Calculated properties

Calculations on a C atom (bonded to 2 H, C and Ga; one of 3 alike) of intact adsorbed GaEt3 on (110) surface of molybdenum with a 2×1 superstructure of oxygen in threefold hollows at half-monolayer coverage (θ = 0.89 nm⁻²) with r²SCAN ΔSCF on r²SCAN+rVV10 geometries (remark: not checked against measurements; at best metastable, as a reacted form is lower) yield a core-level C 1s binding-energy shift (relative to C bonded to 2 H, C and Ga in gaseous GaEt3, after adding the adsorbate-free surface's work function) of -1.37 eV, an initial-state part of the C 1s shift (relative to C bonded to 2 H, C and Ga in gaseous GaEt3, after adding the adsorbate-free surface's work function) of 0.36 eV and a final-state (screening) part of the C 1s shift (relative to C bonded to 2 H, C and Ga in gaseous GaEt3, after adding the adsorbate-free surface's work function) of -1.73 eV.